{"formula": "WRu2", "sg": "No. 164", "xc": "PET-OMat-S (machine-learned potential)", "cell volume per atom [Å³ per atom]": 14.9}